formula  system  functional  remark  mean adsorption energy per adsorbate (negative if bound) (4.2 per nm²) [eV]  mean adsorption energy per adsorbate (negative if bound) (5.0 per nm²) [eV]
chd (1,3-cyclohexadiene) adsorbed on Ir(100)  1.19 nm² cell, chd: 1,3-cyclohexadiene  optB88-vdW//rev-vdW-DF2  not checked against measurements; at best metastable in rev-vdW-DF2; a forced packing, past saturation  -1.31  -0.52